DFT results

[binary-encounter-Bethe (BEB) theory on Hartree-Fock orbitals with an ωB97M-V threshold] gaseous GaMe(NH3), name: ammine(methyl)gallium (remark: not checked against measurements): total electron ionization cross section at 8 eV = 0.382 Å², total electron ionization cross section at 10 eV = 1.13 Å², total electron ionization cross section at 12 eV = 1.80 Å², total electron ionization cross section at 15 eV = 2.94 Å², total electron ionization cross section at 20 eV = 5.00 Å², total electron ionization cross section at 30 eV = 7.74 Å²
[r2SCAN meta-GGA] N occupying the oxygen site in a-In2O3, on the site of a host O formerly bound to In (2.12 Å), In (2.12 Å), In (2.18 Å) and In (2.25 Å) (remark: a learned potential made the glass; not checked against measurements, and a related check on crystals missed; a single hole may be bound too weakly; one site in one model): (+/0) level's depth below the conduction band minimum = 0.31 eV, (0/-) level's depth below the conduction band minimum = 0.72 eV, (+/0) level relative to the valence band maximum = 0.75 eV, (0/-) level relative to the valence band maximum = 0.33 eV
[optB88-vdW//r2SCAN+rVV10] methylated amorphous SiO2 with 2.8 Si-CH3/nm² and 1.4 OH/nm² (model of SiOCH), tetrakis(dimethylamido)hafnium adsorbed, supercell area of 1.45 nm² (remark: not checked against measurements; one patch of a glass that a learned potential made; the slab may have a lower form): adsorption energy for molecular (undissociated) adsorption, negative if favorable = -1.37 eV
[RPBE//PBE0-D3(BJ)] the gas-phase reaction vtms → Si(CH2)(CH3)2 + C2H4, vtms: vinyltrimethylsilane, SiC5H12 (remark: the same calculation in ωB97M-V missed its lab check on main-group barriers): Eyring activation enthalpy at 298 K (single step) = 321.8 kJ mol⁻¹
[DD-r2SCAN] InGaZnO4 in P2/m, vacancy of Zn, with its cations ordered, net spin 0 μB at charge 0 and 1 μB at charge -1, in a metastable form at charge 0 (remark: one charge is never the lowest (negative U); may be a broken-symmetry spin state; the carrier changes its orbital on the way; other motions may carry the capture; such barriers missed their lab check, and real ones can be far lower): non-radiative electron-capture barrier by Marcus theory, starting from charge state 0 = 0.56 eV
[DD-RSH-CAM] CuAu-ordered Ga0.5Al0.5As in P-4m2, tetragonal, P dopant on an Al site (PAl), alloy with an ordered atomic arrangement: zero-phonon line (ZPL) for hole capture at q = 0 = 1.14 eV, E_rel (h⁺ capture at q = 0) = 1.10 eV, average phonon energy for hole capture in charge state 0 = 7 meV, lower-bound estimate of the Huang–Rhys parameter S for hole trapping in charge state 0 = 151.0, classical activation barrier to radiationless hole capture at a centre of charge 0 = 0.00 eV
[DFT (PBEsol)] hydroxylated α-Al2O3(0001), with 15.3 bridging OH per nm², band of the O-H stretch of OH bonded to two Al (the lower in wavenumber of 2 such; one mode per cell) at the reacting site before the step O-H* + SiMe2(NMe2)2 → O-SiMe2(NMe2)* + HNMe2, 1.4 nm² cell: mean length of the bonds involved in the stretch = 0.973 Å
[RPBE] InP in F-43m, in shear on (111) along [1-10], other stresses relaxed: true stress in shear at 1.4% strain = 0.34 GPa, true stress in shear at 3.5% strain = 0.85 GPa, true stress in shear at 7% strain = 1.67 GPa, true stress in shear at 10.5% strain = 2.43 GPa, true stress in shear at 14% strain = 3.11 GPa, true stress in shear at 17.5% strain = 3.70 GPa
[transition-state theory on r2SCAN+rVV10] amorphous Si3N4 film surface with NH2 and NH site densities of 4.3 and 4.3 nm⁻², respectively, bis(ethylbenzene)molybdenum adsorbed on a full inhibitor layer of butanal (bound by butanal → C4H8O*; 0.9 per nm²), supercell area of 1.16 nm² (remark: not checked against measurements; crowded by its periodic images; one patch of a glass that a learned potential made; the slab has a lower form; with estimated vibrations): Arrhenius desorption activation energy of the intact molecule at 250 °C = 1.00 eV, log10 of the prefactor of molecular desorption in s⁻¹ at 250 °C = 18.4, log10(k_des/s⁻¹) for molecular desorption at 150 °C = 6.5, log10(k_des/s⁻¹) for molecular desorption at 250 °C = 8.8, log10(k_des/s⁻¹) for molecular desorption at 350 °C = 10.3
[rev-vdW-DF2//r2SCAN+rVV10] bare Ru(0001), reaction Hf(MeCp)2Me(OMe) → Hf(MeCp)2(OMe)* + Me* (Hf(MeCp)2Me(OMe) = methoxo(methyl)bis(methylcyclopentadienyl)hafnium) at a full inhibitor layer of butanethiol (bound by BuSH → C4H9S* + ½ H2; 5.7 per nm²), less one molecule per cell,, 1.57 nm² cell (remark: not checked against measurements; a product has no bond to the surface, and might desorb): reaction energy from the separated reactants to the adsorbed products = 0.58 eV
[PBEsol + Boltzmann transport] NbRh3 in P63/mmc, hexagonal (remark: the same calculation in r2SCAN missed its lab check): electrical resistivity due to phonon scattering at 295 K, current along a = 10.2 μΩ cm, electron-phonon resistivity at 295 K along [001] = 9.18 μΩ cm, direction-averaged phonon-limited resistivity at 295 K = 9.85 μΩ cm
[rev-vdW-DF2] the reaction CCHCHC(C)CC* → CCHCHC(C)C* + C* on Ir(211) (remark: this method missed its lab check): activation energy (E_a) relative to the adsorbed reactant state = 1.80 eV
[rev-vdW-DF2//r2SCAN+rVV10] clean molybdenum (110) surface, reaction ZnEt2 → ZnEt* + Et* (ZnEt2 = diethylzinc) at a full inhibitor layer of aniline (bound by aniline → C6H6N* + ½ H2; 2.6 per nm²), less one molecule per cell,, supercell area of 1.54 nm² (remark: not checked against measurements; from a constrained structure, not a true saddle): ΔE‡ relative to the separated reactants = -1.42 eV, energy barrier with respect to the adsorbed state = 0.14 eV, TS energy on the inhibited surface relative to that on the uninhibited surface, each at its best site = 0.24 eV
[harmonic transition-state theory on rev-vdW-DF2] CCCCC* dissociation into CCC* and C2* on the Al-terminated θ-CuAl2(001) surface (remark: this method missed its lab check on barriers; the surface itself rearranges): log10(k_f/s⁻¹) at 200 °C = -3.0, log10(k_f/s⁻¹) at 300 °C = -0.3, log10(k_f/s⁻¹) at 400 °C = 1.6, lg(k_rev/s⁻¹) at 300 °C, site-normalised, unit coverages = 4.3
[HSE06 on r2SCAN+rVV10 geometries] Mg-doped wurtzite ZnO with Mg on 33.3% of cation sites, (0001) film, -3% biaxial strain, one Zn32Mg16O48 SQS (remark: this method missed its lab check): calculated band gap (counting any defect levels) = 3.3 eV
[a collision-limit estimate on ωB97M-V//PBE0-D3(BJ) with Lindemann falloff] the gas-phase reaction AlH2(CH3CH(CH3)O) → AlH2 + CH3CH(CH3)O (remark: not checked against measurements): log10 of an upper bound on the rate constant in s⁻¹ at 300 °C, in 100 Pa of N2 = -26.2
[rev-vdW-DF2] coherent epitaxial V film on Ir(100) (remark: the same calculation in r2SCAN+rVV10 missed its lab check on wetting; a layer relaxed to another structure in this method): formation energy per atom of monolayer 2 relative to the unstrained bulk metal = -0.08 eV, formation energy per atom of monolayer 3 relative to the unstrained bulk metal = 0.15 eV
[ωB97M-V//ωB97X-D3(BJ)] gaseous In(CH2tBu)Cl2, name: dichloro(neopentyl)indium: ΔE for anion relaxation from the neutral equilibrium structure = -1.47 eV
[ωB97X-D3(BJ)] gaseous AlEtCl2⁺, doublet, cation of: dichloro(ethyl)aluminium: Al partial atomic charge (Hirshfeld) = 0.69 e, Hirshfeld charge of the ethyl ligand = 0.44 e, Hirshfeld (stockholder) charge of each Cl atom = -0.06 e, Hirshfeld spin on Al = 0.14, Hirshfeld spin population on the ethyl ligand = 0.76, Hirshfeld spin density on each chlorine atom = 0.05
[scalar-relativistic PBE0] an isolated pair of neutral Hf atoms, lowest electronic state found, spin-unrestricted (remark: unlike r2SCAN's): net unpaired electron count at an internuclear distance of 0.45 Å = 2, net unpaired electron count at an internuclear distance of 1.4 Å = 2, net unpaired electron count at an internuclear distance of 1.5 Å = 2, net unpaired electron count at an internuclear distance of 1.6 Å = 2
[TASK on r2SCAN geometries] F-43m GaAs host with carbon incorporated at 3.12% of the arsenic lattice positions (6.9×10²⁰ cm⁻³), neutral dopants arranged periodically, fixed undoped r2SCAN cell, without spin-orbit interaction (remark: not checked against measurements): cell volume times rms matrix element of the dopant potential between valence states separated by 0.55 Å⁻¹ and lying 0.27 eV from the band edge = 49 eV Å³
[HSE06-D3(BJ)//r2SCAN+rVV10] H-terminated Si(100)-(2×1) (one H per dimer atom), etch step (*Si)2(*SiH)SiF + HF(g) → (*Si)2SiF2 + *SiH2 (HF breaking the Si-Si dimer bond; doped with P; P in place of a subsurface Si, two bonds from the site), in-plane cell area of 1.18 nm² (remark: not checked against measurements; a state is metallic, and so sensitive to the k-mesh; for very heavy doping, and the dopant's effect is uncertain by about 0.1 eV; its electronic state is in doubt): product energy minus the sum of the isolated reactant energies = -1.20 eV
[DFT-LDA] tetragonal P42/nmc HfO2 with Y and Nb substituting 3.12% and 3.12% of the cations, respectively, σ = 0, single SQS configuration, Hf30YNbO64 (remark: not checked against measurements): mean optical dielectric constant = 5.25
[rev-vdW-DF2] bare Cu(111), ordered monolayer of the phosphonic acid C12H27O3P (R-PO(OH)2 → RPO3H* + ½ H2, R = dodecyl), 3.64 molecules per nm², 1 per cell (remark: this kind of calculation missed its lab check): adlayer thickness from the outermost atom of the uncoated surface to that of the adsorbates, disregarding hydrogen = 12.6 Å